Computed values

V3Mo3Sn2 (R32), 1 + 1 superlattice; PET-MAD-S 1.6 (machine-learned potential); Debye characteristic temperature from elastic data: 418.1 K
In2Ga2PN2Sb (C2, no. 5), superlattice with 1/1 periodicity; MACE-MPA-0 (machine-learned potential); Debye characteristic temperature from elastic data: 265.6 K
Mg2Cd2CoCu3 (P4mm, no. 99), superlattice with 1/1 periodicity; PET-OMat-S (machine-learned potential); Debye characteristic temperature from elastic data: 271.1 K
La2Rh2Pd2BiSbAs2 (P4mm, no. 99), superlattice with 1/1 periodicity; MACE-MPA-0 (machine-learned potential); Debye characteristic temperature from elastic data: 219.3 K
SrFeCoP2 (I-4m2, no. 119); PBEsol; Debye characteristic temperature from elastic data: 452.0 K
CdSc2O (R-3m); PBEsol; Debye characteristic temperature from elastic data: 393.2 K
PbSi5 (P21/m, no. 11); PET-OMat-S (machine-learned potential); Debye characteristic temperature from elastic data: 367.1 K
ScInTe2 (P-3m1, no. 164), superlattice with 1/1 periodicity; PET-OMat-S (machine-learned potential); Debye characteristic temperature from elastic data: 193.0 K
CaPt2BiSb (P21/m, no. 11); PET-MAD-S 1.6 (machine-learned potential); Debye characteristic temperature from elastic data: 134.9 K
Nb2CoIrSi2 (P-4m2, no. 115), superlattice with 1/1 periodicity; r²SCAN; Debye characteristic temperature from elastic data: 458.0 K